Within r2SCAN+D3(BJ)+SOC, tetragonal TiZnBi [I4/mmm, No. 139] is found to have a density of states N(E) averaged over approximately EF ± 0.2 eV of 0.573 states/eV per atom.